Simulation summary

Within PBEsol, Mg3V2O8 (Cmce) is found to have a modulus of rigidity of 65 GPa and an E-modulus of 163 GPa.
Th3W4N12 (Im-3) was studied in r2SCAN, where its modulus of rigidity equals 124 GPa and its E-modulus equals 322 GPa.
Within r2SCAN, AlTi4N4 (P6_3/mmc) is found to have a modulus of rigidity of 182 GPa and an E-modulus of 438 GPa.
Within r2SCAN, CsRbSn2P2 (P2_1/m) is found to have a modulus of rigidity of 12 GPa and an E-modulus of 30 GPa.
Ta2CSe (P3m1) was studied in r2SCAN, where its modulus of rigidity equals 52 GPa and its E-modulus equals 126 GPa.
Ti7Rh10Ga3 (C2/m) was studied in r2SCAN, where its modulus of rigidity equals 70 GPa and its E-modulus equals 188 GPa.
Within r²SCAN+rVV10, AgCu2NbTe4 (P-42m) is found to have a modulus of rigidity of 19 GPa and an E-modulus of 48 GPa.
Within r2SCAN, Na6Ba3Zr26N39 (P3) is found to have a modulus of rigidity of 61 GPa and an E-modulus of 159 GPa.
Within r²SCAN+rVV10, SnV2I6 (P-31m) is found to have a modulus of rigidity of 9 GPa and an E-modulus of 23 GPa.
Within r²SCAN+D4, BiAsSe3 (C2/m) is found to have a modulus of rigidity of 16 GPa and an E-modulus of 39 GPa.
Within r²SCAN+U, LiCuO2 (P2_1/c) is found to have a modulus of rigidity of 57 GPa and an E-modulus of 141 GPa.
Within r2SCAN, Mo2Pt (C2/m) is found to have a modulus of rigidity of 91 GPa and an E-modulus of 245 GPa.
Ta3NbN4 (P-6m2) was studied in r2SCAN, where its modulus of rigidity equals 251 GPa and its E-modulus equals 608 GPa.
Within r2SCAN, Li2SrAl2O2N2 (P4_2/m) is found to have a modulus of rigidity of 78 GPa and an E-modulus of 190 GPa.
Ca15Ge9O32 (P1) was studied in r2SCAN, where its modulus of rigidity equals 45 GPa and its E-modulus equals 116 GPa.
Within r2SCAN, Ca2PaN3 (C2/c) is found to have a modulus of rigidity of 76 GPa and an E-modulus of 192 GPa.